{"formula": "the reaction CHCHNH* → CHCHN* + H* on Co/Si-terminated CoSi2(110)", "xc": "harmonic transition-state theory on RPBE//rev-vdW-DF2", "log10 of the forward rate coefficient in s⁻¹ at 200 °C": -0.1, "log10 of the forward rate coefficient in s⁻¹ at 300 °C": 2.2, "log10 of the forward rate coefficient in s⁻¹ at 400 °C": 3.9, "lg(k_rev/s⁻¹) at 300 °C, site-normalised, unit coverages": 3.8}